compound; space group; system; method; remark; result
reaction RhCp(CO)2* → Rh(cyclo[CCHCHCHCH])(CO)2* + H* on Rh(111) precovered with 5.7 CO per nm²; -; 1.57 nm² cell; RPBE//rev-vdW-DF2; "the barrier may be too high, as the path starts above the reactants' lowest state; the clean surface's value is doubtful; the clean surface's cell may differ in width"; ΔETS relative to the clean surface (gas-phase reference for both) 0.56 eV
SnO2 (P42/mnm) with a substitutional tungsten concentration of 1.7×10²¹ cm⁻³ (6.25% of the tin positions); -; periodic array of neutral dopants, at the undoped r2SCAN lattice, no spin-orbit coupling; r2SCAN; "not checked against measurements; one dopant per cell can't show mixed charge states; dopant states pin the Fermi level, so the carrier count is an estimate"; number of free electrons donated by each dopant atom 0.53
gaseous RhH(PF3)3; -; name: hydridotris(trifluorophosphine)rhodium; binary-encounter-Bethe (BEB) theory on Hartree-Fock orbitals with an ωB97M-V threshold; "not checked against measurements; Hartree-Fock's electronic state may differ from DFT's"; "total cross section for ionization by electron impact at 10 eV 0.131 Å²; total cross section for ionization by electron impact at 12 eV 0.392 Å²; total cross section for ionization by electron impact at 15 eV 1.46 Å²; total cross section for ionization by electron impact at 20 eV 3.53 Å²; total cross section for ionization by electron impact at 30 eV 9.25 Å²; total cross section for ionization by electron impact at 50 eV 15.8 Å²"
quartz (SiO2); P3221; pair made of a native oxygen interstitial and silicon-site germanium, charge 0, C1 symmetry, local vibrational mode: the only one, an asymmetric O-O-Si stretch, in a phonon gap; HSE06 at r²SCAN's lattice; its lab check passed, but had no case like this; harmonic vibrational frequency 1053 cm⁻¹
adlayer of atomic Cl on Si-terminated MnP-type RhSi(011) (axes b < a < c); -; 1.58 nm² cell; rev-vdW-DF2; -; "eΦ at an adsorbate coverage of 8.8 per nm² 6.07 eV; Δq_Bader per adsorbate (mean, negative for electron gain) at 8.8 nm⁻² -0.55 e; eΦ at an adsorbate coverage of 10.1 per nm² 6.07 eV; Δq_Bader per adsorbate (mean, negative for electron gain) at 10.1 nm⁻² -0.53 e"
β-Si3N4(0001) with 6.0 OH and 6.0 NH per nm²; -; "reaction O-H* + Ru(EtCp)2 → O-Ru(EtCp)* + EtCpH (Ru(EtCp)2 = bis(ethylcyclopentadienyl)ruthenium) at a full inhibitor layer of (dimethylamino)trimethylsilane (bound by SiMe3(NMe2) + H* → SiC3H9* + C2H7N; 2.0 per nm²), less one molecule per cell,, 1.50 nm² cell, gas at 10 Pa"; transition-state theory on ωB97M-V//r²SCAN+rVV10; "not checked against measurements; the slab has a lower form; with estimated vibrations"; "Arrhenius activation energy for desorption of the gaseous product at 250 °C 1.48 eV; log10 of the desorption rate constant of the gaseous product in s⁻¹ at 250 °C 5.4"
amorphous InGaZnO_x (In/Ga/Zn molar ratio 10/1/1); -; In atom (bonded to 5 O at 2.08 to 2.21 Å), defect-free, quenched sample 1; r2SCAN; "such values missed their lab check, which had only other elements; a learned potential made the glass"; "C_Q (e²qQ/h) of ¹¹⁵In -201 MHz; asymmetry parameter η of the electric field gradient tensor 0.74"
an isolated pair of neutral Se and Kr atoms; -; lowest electronic state found, the interaction energy over the bare nuclei's repulsion; scalar-relativistic r²SCAN; not checked against measurements; "V(r)/[Z₁Z₂e²/(4πε₀r)] at a separation of 0.3 Å 0.134; V(r)/[Z₁Z₂e²/(4πε₀r)] at a separation of 0.35 Å 0.106; V(r)/[Z₁Z₂e²/(4πε₀r)] at a separation of 0.4 Å 0.0843; V(r)/[Z₁Z₂e²/(4πε₀r)] at a separation of 0.45 Å 0.0676; V(r)/[Z₁Z₂e²/(4πε₀r)] at a separation of 0.5 Å 0.0553; V(r)/[Z₁Z₂e²/(4πε₀r)] at a separation of 0.6 Å 0.0374"
amorphous HfO2 with 6.7 OH/nm²; -; "reaction O-H* + Hf(OtBu)4 → O-Hf(OtBu)3* + tBuOH (Hf(OtBu)4 = tetrakis(tert-butoxo)hafnium) at a full inhibitor layer of (dimethylamino)trimethylsilane (bound by SiMe3(NMe2) + H* → SiC3H9* + C2H7N; 2.5 per nm²), 1.19 nm² cell, gas at 10 Pa"; transition-state theory on r²SCAN+rVV10; "not checked against measurements; a surface atom is drawn up, over an unknown barrier; crowded by its periodic images; from a constrained structure, not a true saddle; one patch of a glass that a learned potential made; the top may be a constrained point on the way into the layer; with estimated vibrations"; "log10(net TOF / s⁻¹) at 150 °C, without competing reactions -13.8; log10(net TOF / s⁻¹) at 250 °C, without competing reactions -12.7; log10(net TOF / s⁻¹) at 350 °C, without competing reactions -12.0"
amorphous Al2O3 with 7.2 OH groups/nm²; -; "C atom (bonded to 3 H and Si; C-Si 1.84 Å) of intact adsorbed SiMe2(NMe2)2, coverage 0.90 per nm²"; HSE06 ΔSCF on r²SCAN+rVV10 geometries; "its lab check passed, but had no case like this; one small patch, and a learned potential made the glass; the surface is metastable, as it has a lower form"; C 1s binding energy (referenced to the vacuum level of the adsorbate-free surface, calibrated to one measured line) 289.70 eV
amorphous indium gallium zinc oxide (In:Ga:Zn = 1:1:2 in atomic ratio) with interstitial hydrogen; -; 162-atom sample no. 2, Fermi level at the conduction band minimum, against ½H2; DD-PBE0; "a learned potential made the glass; not checked against measurements; includes a lasting rearrangement of the glass"; E_form at the most stable site (OH beside 2 trapped e⁻, q = -1) -0.97 eV
SiH(NMe2)3 adsorbed on bare monoclinic ZrO2(-111); -; coverage 0.75 per nm², intact; r²SCAN+rVV10; -; "slab deformation energy 1.82 eV; deformation energy of the adsorbate 4.25 eV; ΔE_int of the deformed adsorbate and slab -7.95 eV; change in nonlocal dispersion energy on adsorption -0.87 eV"